DFT results

According to HSE06, interstitial Ag in GeSi3 in P-4m2 (an ordered alloy) has a distance between Ag and its nearest neighbor Si in the +1 charge state of 2.50 Å and a distance between Ag and its nearest neighbor Si in the 0 charge state of 2.48 Å.